We ran r²SCAN ΔSCF on r²SCAN+rVV10 geometries on a Ti atom (in Cl3Ti; bonded to 3 Cl, and to 3 Ir of the surface) of the adsorbed product of the step TiCl4 → TiCl3* + Cl* on pristine Ir(111) (surface concentration Γ = 0.98 nm⁻²) (remark: not checked against measurements; the product may have lower forms; less sure for a transition metal in a compound) and found that its shift in Ti 2p3/2 core ionisation energy (binding energy plus adsorbate-free surface work function) relative to titanium attached to 4 Cl in TiCl₄ gas is -4.20 eV, its titanium 2p3/2 chemical shift (initial-state part, relative to titanium bonded to 4 Cl in TiCl₄ vapour, after adding the work function of the surface without adsorbates) is -0.82 eV and its final-state (FS) term of the Ti 2p3/2 CLS (ref. Ti bound to 4 Cl in TiCl₄ gas, adsorbate-free surface WF added) is -3.38 eV.

When the reaction Hf* + 4 F* + 4 H2(g) → HfH4(g) + 4 HF(g) at the added Hf atom (originally bonded to 6 F) on HfF4(100) with one added HfF4 unit (1.52 nm² cell) is calculated with RPBE//r²SCAN+rVV10 (remark: r2SCAN+rVV10 missed its lab check on which materials etch), the energy of the overall reaction per atom removed is 8.81 eV.

When a substrate-free Hf₀.₅Zr₀.₅O₂ film with a thickness of 6 cation layers, cut parallel to the (111) plane of the polar Pca21 crystal (polar axis c, Hf and Zr in alternate planes, with 1 × (OH⁻ added on the positive face and H⁺ added on the negative face), doped with 1 Ti for Hf per 45 Å² cell, dopants in the outermost cation layer at the polarization's negative face) is calculated with r²SCAN+rVV10 (remark: this method missed its lab check), the E_segr relative to Ti in the middle of the slab (negative means segregation is preferred) is -0.303 eV per Ti.

We ran r²SCAN molecular dynamics on one impact of a neutral 50 eV Ar atom on bare Mo(110) surface (0° off normal, aimed 0.1 Å from the center of the most open top-layer hollow, initial line of flight 1.56 and 1.72 Å from two top Mo atoms, T_sub = 0 K, depth w.r.t. the uppermost host atom (+ below, − above)) (remark: one trajectory, not a mean) and found that its nearest-neighbor distance of the projectile at t = 0.8 fs is 4.22 angstrom, its nearest-neighbor distance of the projectile at t = 5 fs is 3.62 angstrom, its nearest-neighbor distance of the projectile at t = 9.2 fs is 3.05 angstrom, its nearest-neighbor distance of the projectile at t = 13.4 fs is 2.51 angstrom, its nearest-neighbor distance of the projectile at t = 17.7 fs is 2.05 angstrom and its nearest-neighbor distance of the projectile at t = 22.4 fs is 1.74 angstrom.

We ran HSE06-D3(BJ)//r²SCAN+rVV10 on the reaction O-H* + O-B(OH)2* → (O)2B(OH)* + H2O (condensation; following O-H* + BCl3 → O-BCl2* + HCl and then O-BCl2* + H2O → O-BCl(OH)* + HCl and then O-BCl(OH)* + H2O → O-B(OH)2* + HCl; the grafted B is bonded to one O of the surface) on hydroxylated α-Al2O3(0001), with 15.3 bridging OH per nm² (1.37 nm² cell) (remark: not checked against measurements) and found that its reaction barrier is 1.73 eV and its reverse barrier from the adsorbed products is 0.41 eV.

We ran HSE06-D3(BJ)//r²SCAN+rVV10 with a ωB97M-V cluster correction on the reaction O-SiH2(NEt2)* + N2H4 → O-SiH2(NHNH2)* + HNEt2 (co-reactant's ligand exchange; following O-H* + SiH2(NEt2)2 → O-SiH2(NEt2)* + HNEt2; the grafted Si is bonded to one O of the surface) on OH-terminated α-cristobalite SiO₂(101) with 4.9 OH nm⁻² as single silanols (cell area 1.63 nm²) (remark: r2SCAN+rVV10 missed its lab check on barriers; a higher saddle may lie on the way) and found that its activation energy from the adsorbed state is 0.90 eV, its barrier height measured from the separated reactants is 0.03 eV and its effective barrier with desorption included (largest climb from any state to a later one along the reaction path) is 1.00 eV.

When an O atom (bonded to 4 In at 2.07 to 2.33 Å) in amorphous In-Zn mixed oxide with a molar In-to-Zn ratio of 5:1 (sample 7, generated by quenching, no defect introduced) is calculated with r²SCAN (remark: such values missed their lab check; a learned potential made the glass), the ¹⁷O quadrupole coupling constant (C_Q) is -3.50 MHz and the EFG asymmetry parameter η is 0.72.

When the ligand transfer F* + AlH(CH3)2 → H* + AlF(CH3)2, which hands H to a top In atom (originally bonded to 3 O and 3 F) on F-covered bixbyite In₂O₃(111) with 3.4 F atoms per nm² (1.78 nm² supercell) is calculated with transition-state theory on r²SCAN+rVV10 (remark: this method missed its lab check on barriers; a higher saddle may lie on the way; a lower path may exist; the barrier may be largely the molecule's release from another site; the products lie above the transition state; the reagent may bind far more strongly at the surface's O), the common logarithm of the elementary-step rate constant in s⁻¹ at 150 °C, referenced to the adsorbed state is -1.3, the common logarithm of the elementary-step rate constant in s⁻¹ at 250 °C, referenced to the adsorbed state is 1.6 and the common logarithm of the elementary-step rate constant in s⁻¹ at 350 °C, referenced to the adsorbed state is 3.5.

When a surface Hf atom (bonded to 6 O, and to N of the adsorbate; 0.9 Å below the adsorbate-free surface's top heavy atom; one of 2 alike) beside the adsorbed product of the step SiH(NMe2)3 → SiH(NMe2)2* + NMe2* on clean m-HfO₂(1̄11) (surface concentration Γ = 0.76 nm⁻²) is calculated with r²SCAN ΔSCF on r²SCAN+rVV10 geometries (remark: its lab check passed, but had no case like this; its calibration, in a metal, may not carry over; the product may have lower forms; less sure for a transition metal in a compound), the Hf 4f7/2 binding energy (referenced to the vacuum level of the adsorbate-free surface, calibrated to one measured line) is 21.79 eV.

We ran HSE06 on Al on Zr's site next to Ga on Zr's site in monoclinic ZrO2 (P21/c) (in its lowest form at each charge) (remark: not checked against measurements) and found that its lowest of the three principal elastic dipole components, charge -2, Fermi level pinned to the VBM (positive = lattice dilation) is -17.0 eV, its intermediate principal value of the force dipole tensor (elastic dipole, positive for dilation of the crystal) in the -2 charge state, E_F at the valence band top is -5.6 eV and its largest eigenvalue of the defect force-dipole tensor at charge -2, with the Fermi level at the valence band edge (positive when the defect expands the lattice) is -2.8 eV.

When P-site-doped AlP (F-43m) with 3.8×10²⁰ O atoms per cm³ (1.56% of that sublattice) (periodically repeated neutral impurity with 3m point symmetry, at the pure host's r2SCAN lattice constants, SOC not included) is calculated with TASK on r²SCAN geometries (remark: not checked against measurements; one dopant per cell can't show mixed charge states), the number of delocalized host-band carriers per dopant atom is 0.00.

We ran RPBE//rev-vdW-DF2 on the loss of one H atom from adsorbed CH₃OH to the Ru(0001) surface, leaving CH₂OH* and H*, at a PF₃ precoverage of 2.9 per nm² (supercell area of 1.02 nm²) and found that its energy barrier for the surface reaction from the adsorbed initial state is 0.98 eV, its reverse E_a relative to isolated adsorbed products is 0.75 eV and its E_TS(covered) − E_TS(clean), both relative to the gas phase is 0.01 eV.

We ran binary-encounter-Bethe (BEB) theory on G0W0 levels//ωB97X-D3(BJ) on gaseous WFCl2 (name: dichlorofluorotungsten) (remark: not checked against measurements) and found that its total ionisation cross section σ_ion for 10 eV electrons is 0.193 Å², its total ionisation cross section σ_ion for 12 eV electrons is 0.608 Å², its total ionisation cross section σ_ion for 15 eV electrons is 2.06 Å², its total ionisation cross section σ_ion for 20 eV electrons is 5.13 Å², its total ionisation cross section σ_ion for 30 eV electrons is 9.17 Å² and its total ionisation cross section σ_ion for 50 eV electrons is 12.3 Å².

When the reaction N-SiH(NMe2)2* + N → N-Si(NMe2)2* + NH (hydrogen abstraction by a radical; following N-H* + SiH(NMe2)3 → N-SiH(NMe2)2* + HNMe2; the grafted Si is bonded to one NH of the surface) on β-Si₃N₄(0001) surface with 6.0 NH₂/nm² and 6.0 NH/nm² (cell area 1.50 nm²) is calculated with transition-state theory on rev-vdW-DF2//r²SCAN+rVV10 (remark: not checked against measurements; the products lie above the transition state), the log10 of the number of barrier crossings per second per free site from the gas at 1 Torr and 100 °C is 4.2, the log10 of the number of barrier crossings per second per free site from the gas at 1 Torr and 200 °C is 4.4, the log10 of the number of barrier crossings per second per free site from the gas at 1 Torr and 300 °C is 4.5, the log10 of the number of barrier crossings per second per free site from the gas at 1 Torr and 400 °C is 4.6, the decadic logarithm of the unimolecular rate constant (s⁻¹) for reaction of the adsorbed complex at 100 °C is 9.7 and the decadic logarithm of the unimolecular rate constant (s⁻¹) for reaction of the adsorbed complex at 200 °C is 10.3.

When a surface Si atom (bonded to 2 Ge, and to O and Ru of the adsorbate; 0.1 Å below the adsorbate-free surface's top heavy atom) beside reacted RuO4 (split into ORu (on Ge and Si), 2 × O (on Ge and Si) and O (on Si)) on clean p(2×2)-reconstructed Si₀.₅Ge₀.₅(100) surface with asymmetric dimers (surface concentration Γ = 0.82 nm⁻²) is calculated with r²SCAN on r²SCAN+rVV10 geometries (remark: one random arrangement of the alloy; other products may be lower), the atoms-in-molecules (AIM) charge on Si in the ground state is 1.32 e and the final-state Bader charge of Si, including the core-hole charge is 0.71 e.

When an ordered monolayer of the amine C6H7N (R-NH2 → RNH2*, R = phenyl) on bare CoSi2(111), ending in a Si-Co-Si trilayer (3.28 molecules per nm², 2 per cell) is calculated with rev-vdW-DF2 (remark: not checked against measurements; not every molecule is bonded to the surface), the ΔE_rxn per molecule (vs uncoated surface + gas, negative if favourable) is -0.99 eV and the area-normalized reaction energy with respect to the uncoated substrate and the vapor (negative values favorable) is -3.2 eV/nm².

We ran DD-PBE0 on HSE06 geometries on an O_N-Al_Si pair in sinoite (disilicon dinitride oxide) (charge -1, spin 1/2, about C1 symmetry, nucleus: O with 2 Si at 1.62 to 1.63 Å, 1.62 Å from the atom with the most spin) (remark: this charge is never the stable one) and found that its a_iso(¹⁷O) is -40.2 MHz, its anisotropic part b of the ¹⁷O hyperfine interaction (A∥ = a_iso + 2b) is -14.2 MHz, its ¹⁷O quadrupole coupling constant is -4.58 MHz and its atomic spin population (Voronoi partitioning) is 0.086 electrons.

When an O atom (bonded to 2 In and 1 Ga at 1.87 to 2.23 Å) in amorphous In-Ga-Zn oxide (In:Ga:Zn = 1:3:2) (defect-free, quenched sample 8) is calculated with HSE06 on r²SCAN geometries (remark: such values missed their lab check; a learned potential made the glass), the ¹⁷O quadrupole coupling constant (C_Q) is 5.99 MHz.

We ran PBEsol on Cu diffusion along the coincidence interface of Ru(0001) with β-Si3N4(0001) (25:3 coincidence cell, rotation angle 30°, Si₃N₄ strained by 2.6% and 2.6%) (remark: the same calculation in r2SCAN missed its lab check; an idealized interface) and found that its migration barrier of the Cu_Ru–V_Ru complex in the [21̄1̄0] direction is 2.43 eV, its migration barrier of the Cu_Ru–V_Ru complex in the [011̄0] direction is 2.43 eV, its E_m of the Cu interstitial/interstitialcy along [21̄1̄0] is 2.27 eV and its E_m of the Cu interstitial/interstitialcy along [011̄0] is 2.27 eV.

When an O atom (bonded to 1 In and 3 Zn; 3.16 Å from the defect) at an O vacancy holding two H (charge +2; as one H on metal and a hydroxyl; the missing O was bonded to 2 In and 2 Zn; nearest metals Zn at 1.9 Å, In at 2.4 Å, Zn at 2.7 Å, In at 2.7 Å and Zn at 3.1 Å) in amorphous In-Zn mixed oxide with a molar In-to-Zn ratio of 1:2 is calculated with r²SCAN (remark: such values missed their lab check; a learned potential made the glass), the ¹⁷O quadrupole coupling constant (C_Q) is -2.47 MHz and the EFG asymmetry parameter η is 0.65.

We ran r²SCAN on orthorhombic titanium disilicide (No. 70) (C54 phase with b < a < c, strained uniaxially along the (010) normal, no lateral cell relaxation) (remark: not checked against measurements; approximate; only a few wavevectors were tested) and found that its Cauchy stress at the first lattice instability (soft-phonon type) is 28.5 GPa and its critical engineering tensile strain ε_c for the first lattice instability is 15.6 %.

We ran r²SCAN on an In atom (bonded to 6 O; 3.15 Å from the defect) (the higher in coupling of 2 such) at interstitial H (charge -1; as a hydroxyl; nearest metals Zn at 2.5 Å, In at 2.7 Å, Zn at 2.7 Å, Zn at 2.8 Å and In at 3.1 Å) in amorphous In-Ga-Zn oxide (In:Ga:Zn = 2:1:3) (remark: such values missed their lab check, which had only other elements; a learned potential made the glass; metals trap two of the electrons, and in HSE06 such forms are almost never as stable as charge +1; includes a lasting rearrangement of the glass) and found that its ¹¹⁵In NMR quadrupolar coupling parameter C_Q is 151 MHz and its EFG asymmetry parameter η is 0.53.

We ran TASK on r²SCAN geometries on SiGe (F-43m) with V on 1.56% of the Si sites (3.7×10²⁰ cm⁻³) (ordered alloy, periodic array of neutral dopants, at the undoped r2SCAN lattice, no spin-orbit coupling) (remark: not checked against measurements) and found that its change in VBM energy due to doping, with the host atom cores as reference is -0.017 eV, its band-unfolding weight of the VBM state is 92 %, its atom-projected weight of V at the valence band edge E_V is 5.7 %, its difference in valence band edge energy between spin channels (minority minus majority) is 0.115 eV, its shift of the conduction band minimum on doping, referenced to the host atomic cores is 0.023 eV and its unfolded spectral weight of the conduction band minimum is 83 %.

When a C_O-Be_Ga pair in beta-gallia (No. 12) (charge +1, O position with CN 3 and d(O–Ga) = 1.84–1.94 Å, plus Ga position with CN 4 and d(Ga–O) = 1.84–1.87 Å) is calculated with r²SCAN (remark: such values missed their lab check), the initial-state O 1s core-level binding energy shift relative to the pristine crystal for an atom 1.9 Å from the defect center is 2.17 eV, the initial-state O 1s core-level shift (CLS) in binding energy vs. pristine bulk, mean over 2 atoms 2.3 Å from the defect centre is -0.15 eV, the initial-state O 1s core-level binding energy shift relative to the pristine crystal for an atom 2.8 Å from the defect center is 0.50 eV, the initial-state O 1s core-level binding energy shift relative to the pristine crystal for an atom 2.9 Å from the defect center is 0.63 eV, the initial-state O 1s core-level binding energy shift relative to the pristine crystal for an atom 3.0 Å from the defect center is 0.48 eV and the initial-state O 1s core-level binding energy shift relative to the pristine crystal for an atom 3.4 Å from the defect center is -0.11 eV.

We ran r²SCAN on cubic cadmium(II) telluride (No. 216) (compressed along the [111] axis, cell otherwise free to relax) (remark: not checked against measurements; approximate; only a few wavevectors were tested) and found that its Cauchy stress at the first lattice instability (elastic type) is 9.31 GPa and its nominal compressive strain at the onset of instability is 24.3 %.

We ran r²SCAN on an O atom (bonded to 1 In, 1 Ga and 1 Zn; 2.76 Å from the defect) at interstitial H (charge +1; as a hydroxyl; nearest metals Ga at 2.4 Å, Ga at 2.4 Å, Ga at 2.8 Å, Zn at 3.0 Å and Ga at 3.1 Å) in In-Ga-Zn oxide (amorphous, 1:4:1 metal atomic ratio) (remark: such values missed their lab check; a learned potential made the glass) and found that its ¹⁷O quadrupole coupling constant (C_Q) is 4.25 MHz and its EFG asymmetry parameter η is 0.48.

When a Zn atom (bonded to 4 O; 3.10 Å from the defect) at an O vacancy (charge +2; the missing O was bonded to 3 In; nearest metals In at 2.3 Å, In at 2.3 Å, In at 2.4 Å, Zn at 3.1 Å and In at 3.6 Å) in amorphous In-Zn mixed oxide with a molar In-to-Zn ratio of 2:1 is calculated with r²SCAN (remark: such values missed their lab check; a learned potential made the glass), the ⁶⁷Zn NMR quadrupolar coupling parameter C_Q is 16.8 MHz and the EFG asymmetry parameter η is 0.81.

We ran r²SCAN on Y_Hf in a stack of (010)-oriented m-HfO₂ between (001)-oriented TiN electrodes with an O excess of 3.7 nm⁻² (2.8 Å from the outermost electrode plane at interface 1, site bonded to 6 O, 9.4×10¹³ cm⁻²) (remark: one site in one model; only its sign was checked against measurements) and found that its change in electron barrier height, ΔΦ_B,n (positive = higher EWF) is 0.22 eV.

We ran LAK on r²SCAN geometries on an O atom (bonded to 3 Ga; 3.97 Å from the defect) at interstitial H (charge +1; as a hydroxyl; nearest metals Ga at 2.5 Å, Zn at 2.5 Å, Zn at 2.8 Å, Ga at 3.0 Å and Zn at 3.3 Å) in amorphous Ga-Zn mixed oxide with a molar Ga-to-Zn ratio of 1:2 (remark: such values missed their lab check; a learned potential made the glass; includes a lasting rearrangement of the glass) and found that its ¹⁷O quadrupole coupling constant (C_Q) is 5.97 MHz.

When the point defect Re_Mg in tetragonal ordered Mg₀.₅Zn₀.₅Se (No. 115) (chemically ordered alloy, μ − μ_element = 0 eV for Re and 0 eV for Mg) is calculated with r²SCAN+rVV10 with HSE06 band edges + a polaron self-interaction correction (remark: not checked against measurements), the formation energy (charge 0, Fermi level at VBM) is 6.32 eV.

When a C dangling bond (backed by three Si, a C adatom over a second-layer C) with added NH2 near the interface of SiO2 on the polar faces of 4H-SiC (0.4 Å into the amorphous SiO2 from interface 1, the Si face, (0001), of 4H-SiC against SiO2) is calculated with TASK (remark: one site in one model; a lower structure may be missing; the passivant also bonds to other atoms; the defect moves or rebonds away from this site; the same calculation in HSE06 missed its lab check), the thermodynamic transition level ε(+2/+1) relative to the 4H-SiC valence band maximum is 0.61 eV.

We ran PBEsol ΔSCF on HSE06 geometries on an Al atom (bonded to 4 O at 1.77 to 1.88 Å; 2.0 Å from the defect's centre; 2.8 Å into the amorphous Al2O3 from the interface at the Ga face (0001) of Al0.25Ga0.75N) at an O vacancy (charge +1; spin moment 1 μB; 3.0 Å into the amorphous Al2O3 from the interface at the Ga face (0001) of Al0.25Ga0.75N) in a stack of (0001) Al₀.₂₅Ga₀.₇₅N capped with Al₂O₃ (remark: atoms' shifts narrowly missed their lab check; one small model of the interface; the glass has partly ordered; the mean of any spin-split line; the frozen core made Al's shifts 12% off in test molecules) and found that its Al 2p BE shift vs. the same atom without the defect is 0.18 eV.